Formula, Symmetry, Case, Theory, Result, measured
sodium scandium palladium oxide (NaScPd6O8), #200, -, GGA-PBE, ΔH_f -1.0 eV per atom, -
cubic SrTiO3, -, -, GGA-PBEsol, ρ 5.141 g/cc; mean nearest-neighbor separation 2.111 Å; cell length a 3.899 Å; Sr-site bond length averaged over the 12 nearest neighbours 2.757 Å, "density = 5.12 g/cm³ (tausonite, cubic perovskite), a = 3.905 Å"
PdNb2S6, -, "sheet, +2.4% biaxial strain in its plane", GGA-PBEsol, mean density of states in a window of roughly ±0.2 eV centred on E_F 0.147 states/eV per atom, -
half-Heusler LiAlGe, -, -, GGA-PBEsol, lowest optical-branch frequency at the BZ center (negative for an imaginary mode) 293.9 cm-1, -